First-principles data

crystal, symmetry, case, method, remark, result
NiPdGe, "P4/nmm, #129", +1% uniaxial strain along [110], PET-OMat-S (machine-learned potential), -, volume 13.9 Å³ per atom
Sc2InGaN4, Cm, -, evGW0@PBEsol, -, theoretical smallest direct gap 2.473 eV
BiK2IO6, "Fm-3m, #225", -, MACE-MPA-0 (machine-learned potential), -, shear modulus (Hill average) 51.74 GPa; Young's modulus (Hill average) 132.1 GPa; elastic constant C11 197.6 GPa; elastic constant C12 48.60 GPa; elastic constant C44 40.38 GPa; Poisson's ratio (Hill average) 0.276
SnPbNa2Cl6, "R3, #146", -, r2SCAN, -, static permittivity 17.1
InCu2W, "P4/mmm, #123", on the lattice of WIr2In, LDA, -, density of states within about 0.2 eV of the Fermi level 0.409 states/eV per atom; mean Fermi velocity 5.449 10⁵ m/s
Pd4PtAg4, I4/mmm, -1% uniaxial strain along [001], PET-OMat-S (machine-learned potential), without LO-TO splitting, top optical phonon 168 cm⁻¹
ZnMg2SSe2, "P3m1, #156", -, r2SCAN+rVV10+SOC, -, energy of formation -1.29 eV per atom
Cd2ZnO3, "Cmc21, #36", -, SevenNet-0+D3(BJ) (machine-learned potential), -, transverse speed of sound in a polycrystal 1.881 km/s; elastic Debye temperature 257.5 K
Ca3Zn3S5Se, P3m1, -, AK13, -, mean electronic relative permittivity 3.970; long-wavelength refractive index (mean over directions) 1.992; birefringence (extraordinary less ordinary index) -0.086
NbMo, "Fd-3m, #227", -, LAK, doubtful, density of states within about 0.2 eV of the Fermi level 0.752 states/eV per atom; mean Fermi velocity 6.411 10⁵ m/s
HfGeO4, I41/amd, -, LDA, -, mean electronic relative permittivity 4.295; long-wavelength refractive index (mean over directions) 2.072; birefringence (extraordinary less ordinary index) 0.110
ScAgZnAl, F-43m, -, PBEsol, -, energy of formation -0.36 eV per atom
Al3PAs2, "Cmc21, #36", -, r2SCAN, -, lattice constant a 11.87 Å; lattice constant b 6.855 Å; lattice constant c 6.508 Å; density 3.282 g/cm³; mean distance to the nearest neighbour 2.401 Å
ZnRb2O2, "Ibam, #72", -, GW (G0W0 from r2SCAN), -, theoretical band gap 3.92 eV
Bi2BaS2O4, "C2, #5", -, HISS, -, theoretical band gap 2.44 eV
RhZnCu4, F-43m, -, HISS, -, density of states within about 0.2 eV of the Fermi level 0.337 states/eV per atom
SrGa2Al4, Cmmm, -, r2SCAN, -, energy of formation -0.24 eV per atom
LaRa2SbO6, "R-3, #148", on the lattice of Ra2LaBiO6, HSE06+BSE, doubtful, binding energy of the lowest direct exciton 0.747 eV; refractive index at 589 nm with excitons 2.096
AuY2LiO2Te2, "P-4m2, #115", -, PBEsol, -, volume 19.2 Å³ per atom
TiAl2MgO6, "R3, #146", -, HSE06, -, volume 9.2 Å³ per atom
ordered Sr2LaAl0.5In0.5O, "I4/mmm, #139", -, HISS, -, theoretical band gap 0.00 eV
In2AuAg, "P-3m1, #164", -, HSE06, -, theoretical band gap 0.00 eV
cubic perovskite SrSiO3, -, -0.8% uniaxial strain along [110], PET-MAD-S 1.6 (machine-learned potential), -, "energy relative to the unstrained cell 0.821 meV/atom; uniaxial stress, positive in tension -3.341 GPa"
Lu2TeSeH2, "P-6m2, #187", 1 + 1 superlattice, PBEsol, doubtful, mean electronic relative permittivity 10.82; long-wavelength refractive index (mean over directions) 3.290